Simulation summary

Compound; Space group; System; Method; Remark; Surface energy [J/m^2]
Ru2CoNi2Al5(110) slab; P4mm, no. 99; 6.2 Å thick film; r2SCAN+rVV10; doubtful: it includes the strain energy of another functional's geometry; 2.39
WPd5Cu4(110) slab; P4/mmm, no. 123; 3.9 Å thick film; r2SCAN+SOC; doubtful: it includes the strain energy of another functional's geometry; 1.89
Ti2MoAu; Fm-3m; (110) surface, 11.1 Å film; PET-OMAD-S (machine-learned potential); -; 2.05
Mg4YCu2; R-3m; (10-11) surface, 12.2 Å film; PBEsol; -; 1.01